Simulation summary

La$_2$(CN$_2$)$_3$ (C2/m)
functional: r²SCAN
density: 4.00 g/cc
E$_{hull}$ (compound itself excluded from the hull): -335 meV/atom
atomisation energy per atom: 6.33 eV/atom

Co$_3$SCl$_4$ (I2$_1$2$_1$2$_1$)
functional: r2SCAN+U
average volume per atom: 28.6 Å³ per atom

TlCu$_2$Se$_2$ (I4/mmm)
functional: r2SCAN+rVV10
average volume per atom: 20.7 Å³ per atom

Y$_2$FeC$_4$ (Ibam)
functional: r2SCAN+rVV10
bulk modulus B: 156 GPa
modulus of rigidity: 71 GPa
Young's modulus E: 184 GPa

FeCrO$_2$(OH)$_2$ (P2$_1$)
functional: r2SCAN+U
transport spin polarization for the optimal current direction: 0.0 %
maximum altermagnetic spin splitting: 0.00 eV
average altermagnetic (AM) splitting of opposite-spin bands: 0.000 eV
E(lowest non-altermagnetic order) − E(lowest altermagnetic order): -17.3 meV per magnetic atom

Heusler Fe$_2$MnGe
functional: r²SCAN
density: 8.18 g/cc
E$_{hull}$ (compound itself excluded from the hull): 129 meV/atom
atomisation energy per atom: 4.10 eV/atom
D(E$_F$): 0.58 per eV per atom

LiBaSb (P-6m2)
functional: r²SCAN
net magnetic moment μ: 0.00 Bohr magnetons per atom

CeIrSi (Pnma)
functional: r²SCAN
density: 10.77 g/cc
atomisation energy per atom: 6.28 eV/atom
D(E$_F$): 0.53 per eV per atom